Calculations on Ca2SnTe3 in Immm with r2SCAN+rVV10 yield an elastic tensor component C$_{44}$ of 16.8 GPa, an elastic tensor component C$_{55}$ of 47.1 GPa and an elastic tensor component C$_{66}$ of 16.6 GPa. Calculations on Al$_{2}$CrO$_{5}$ in C2/c, No. 15 with r2SCAN+U yield an elastic tensor component C$_{44}$ of 140 GPa, an elastic tensor component C$_{55}$ of 137 GPa, an elastic tensor component C$_{66}$ of 128 GPa, an elastic tensor component C$_{15}$ of 37.6 GPa, an elastic tensor component C$_{25}$ of 7.3 GPa and an elastic tensor component C$_{35}$ of 1.6 GPa. Calculations on Cu$_{2}$Ge$_{3}$Y$_{2}$ in Cmcm, No. 63 with DFT (r2SCAN) yield an elastic tensor component C$_{11}$ of 184 GPa, an elastic tensor component C$_{12}$ of 48.4 GPa, an elastic tensor component C$_{13}$ of 72.9 GPa, an elastic tensor component C$_{22}$ of 202 GPa, an elastic tensor component C$_{23}$ of 54.0 GPa and an elastic tensor component C$_{33}$ of 179 GPa. Calculations on Ge$_{4}$Hf$_{3}$Sc in Pm, No. 6 with DFT (r2SCAN) yield an elastic tensor component C$_{46}$ of -2.7 GPa. With DFT (r2SCAN), we obtain for SrPt2O4 in P-1 an elastic tensor component C$_{45}$ of 11.1 GPa, an elastic tensor component C$_{46}$ of 3.6 GPa and an elastic tensor component C$_{56}$ of 5.7 GPa. Calculations on MnOSbSm in P4/nmm, No. 129 with DFT (r2SCAN) yield an elastic tensor component C$_{11}$ of 140 GPa, an elastic tensor component C$_{12}$ of 43.9 GPa, an elastic tensor component C$_{13}$ of 45.3 GPa, an elastic tensor component C$_{33}$ of 91.8 GPa, an elastic tensor component C$_{44}$ of 31.4 GPa and an elastic tensor component C$_{66}$ of 48.6 GPa. Calculations on P$_{2}$PtS$_{6}$ in R3, No. 146 with r2SCAN+rVV10 yield an elastic tensor component C$_{15}$ of 3.1 GPa. Calculations on MnSe$_{8}$Ti$_{4}$ in C2/m, No. 12 with DFT (r2SCAN) yield an elastic tensor component C$_{46}$ of -4.2 GPa. Calculations on Ag$_{2}$Ca$_{6}$Zn in Fmmm, No. 69 with DFT (r2SCAN) yield an elastic tensor component C$_{11}$ of 47.5 GPa, an elastic tensor component C$_{12}$ of 18.1 GPa, an elastic tensor component C$_{13}$ of 19.4 GPa, an elastic tensor component C$_{22}$ of 41.7 GPa, an elastic tensor component C$_{23}$ of 18.1 GPa and an elastic tensor component C$_{33}$ of 47.3 GPa. With DFT (r2SCAN), we obtain for Sc6MnCu5 in Immm an elastic tensor component C$_{11}$ of 143 GPa, an elastic tensor component C$_{12}$ of 68.8 GPa, an elastic tensor component C$_{13}$ of 54.3 GPa, an elastic tensor component C$_{22}$ of 127 GPa, an elastic tensor component C$_{23}$ of 69.3 GPa and an elastic tensor component C$_{33}$ of 145 GPa. Calculations on CoGa2Al6 in Immm with DFT (r2SCAN) yield an elastic tensor component C$_{11}$ of 175 GPa, an elastic tensor component C$_{12}$ of 67.8 GPa, an elastic tensor component C$_{13}$ of 29.3 GPa, an elastic tensor component C$_{22}$ of 135 GPa, an elastic tensor component C$_{23}$ of 64.9 GPa and an elastic tensor component C$_{33}$ of 172 GPa. Calculations on PtInGe in R-3m with DFT (r2SCAN) yield an elastic tensor component C$_{11}$ of 151 GPa, an elastic tensor component C$_{12}$ of 97.2 GPa, an elastic tensor component C$_{13}$ of 96.8 GPa, an elastic tensor component C$_{33}$ of 145 GPa, an elastic tensor component C$_{44}$ of 22.7 GPa and an elastic tensor component C$_{14}$ of -1.7 GPa. Calculations on C$_{7}$H$_{7}$NO$_{3}$ in P$\bar{1}$, No. 2 with r2SCAN+rVV10 yield an elastic tensor component C$_{24}$ of -1.7 GPa, an elastic tensor component C$_{25}$ of 2.3 GPa, an elastic tensor component C$_{26}$ of -0.6 GPa, an elastic tensor component C$_{34}$ of -8.4 GPa, an elastic tensor component C$_{35}$ of 16.8 GPa and an elastic tensor component C$_{36}$ of -7.8 GPa. With DFT (r2SCAN), we obtain for BiO$_{6}$Re$_{2}$ in C2/c, No. 15 an elastic tensor component C$_{46}$ of -12.1 GPa. Calculations on Ga$_{2}$Rh$_{3}$Sc in P$\bar{3}$m1, No. 164 with DFT (r2SCAN) yield an elastic tensor component C$_{11}$ of 299 GPa, an elastic tensor component C$_{12}$ of 135 GPa, an elastic tensor component C$_{13}$ of 134 GPa, an elastic tensor component C$_{33}$ of 301 GPa, an elastic tensor component C$_{44}$ of 77.3 GPa and an elastic tensor component C$_{14}$ of -6.8 GPa. Calculations on C$_{4}$H$_{2}$N$_{5}$O$_{6}$Rb in Pc, No. 7 with r2SCAN+rVV10 yield an elastic tensor component C$_{44}$ of 8.1 GPa, an elastic tensor component C$_{55}$ of 10.5 GPa, an elastic tensor component C$_{66}$ of 20.9 GPa, an elastic tensor component C$_{15}$ of 4.3 GPa, an elastic tensor component C$_{25}$ of 3.4 GPa and an elastic tensor component C$_{35}$ of 8.8 GPa.